Simulation summary

At the transition-state theory on r²SCAN+rVV10 level, the reaction HfCl4 → HfCl3* + Cl* at a full inhibitor layer of aniline (bound by aniline + OH* → C6H6N* + H2O; 3.8 per nm²), less one molecule per cell, on disordered RuO2 layer on Ru(0001), with 3.8 OH per nm² (a model of ruthenium's native oxide) (1.57 nm² cell, gas at 10 Pa) (remark: not checked against measurements; an upper limit; one patch of a glass that a learned potential made; with estimated vibrations) shows a log10 of the reactive sticking probability at 250 °C of 0.0.
At the PBE0-D3(BJ)//ωB97X-D3(BJ) level, the gas-phase dissociation Co(CO)(NO)(PF3) → Co(CO)(PF3) + NO (remark: not checked against measurements; the double hybrid and the other functionals disagree) shows a BDE(0 K) of 2.01 eV.
According to RPBE//rev-vdW-DF2, Rh(CH2CHCH2)* on Rh(111) (remark: the same calculation in rev-vdW-DF2 missed its lab check) has a formation energy w.r.t. Rh(s) + CH4(g) + H2(g) of 3.74 eV.
According to r²SCAN+rVV10, Hf0.5Zr0.5O2 in the tetragonal P42/nmc phase with 6.25% titanium substitution on the cation sublattice (clamped to the polar phase's (001) plane at -2% biaxial strain, in its own lowest orientation, one quasi-random Hf15Zr15Ti2O64 cell) has an effective coordination number (ECN) of Ti of 4.3, an average length of bonds to Ti of 1.893 angstrom, an effective coordination number (ECN) of Hf of 6.8, an average length of bonds to Hf of 2.129 angstrom, an effective coordination number (ECN) of Zr of 6.8 and an average length of bonds to Zr of 2.139 angstrom.
At the HISS level, a substitutional fluorine impurity (F_O) in amorphous InGaZnO4 prepared by melt quenching at 270 K/ps (mean over sites) (remark: a learned potential made the glass; not checked against measurements; some of its traps are shallow in r2SCAN, and may ionise in a larger cell) shows a (+/−) transition level below the conduction band of -0.34 eV.
At the r²SCAN molecular dynamics level, one impact of a neutral 25 eV Ar atom on restructured a-Si3N4 with NH2 and NH (incident along the normal, aimed at a point 0.1 Å from the middle of the widest gap between the top atoms, on a line that passes 1.87 Å from H 2.1 Å below the top and 0.54 Å from N 3.1 Å below the top, slab at 0 K, depths below the host's highest atom, negative above it) (remark: the total energy wasn't well conserved; one trajectory, not a mean; a learned potential made the glass) shows a slab kinetic energy at 1.2 fs of 0.00 eV, a slab kinetic energy at 7.1 fs of 0.00 eV, a slab kinetic energy at 13 fs of 0.01 eV, a slab kinetic energy at 19.2 fs of 0.39 eV, a slab kinetic energy at 24.8 fs of 3.93 eV and a slab kinetic energy at 27.8 fs of 7.17 eV.
At the r²SCAN ΔSCF on r²SCAN+rVV10 geometries level, a Sn atom (in C6H18N3Sn; bonded to 3 N, and to Ru of the surface) of reacted Sn(NMe2)4 (split into C6H18N3Sn (on Al and Ru) and C2H6N (on Al and Ru)) on bare RuAl(110) (coverage 1.00 per nm²) (remark: not checked against measurements; other products may be lower) shows a core-level Sn 3d5/2 binding-energy shift (relative to Sn bonded to 4 N in gaseous Sn(NMe2)4, after adding the adsorbate-free surface's work function) of -1.42 eV, an initial-state part of the Sn 3d5/2 shift (relative to Sn bonded to 4 N in gaseous Sn(NMe2)4, after adding the adsorbate-free surface's work function) of 0.73 eV and a final-state (screening) part of the Sn 3d5/2 shift (relative to Sn bonded to 4 N in gaseous Sn(NMe2)4, after adding the adsorbate-free surface's work function) of -2.15 eV.
At the RPBE-D3(0) on r²SCAN+rVV10 geometries level, a single boron atom on a perfect, unsupported hexagonal SiO2 double layer (where it lands) shows a total magnetic moment of 1 Bohr magnetons.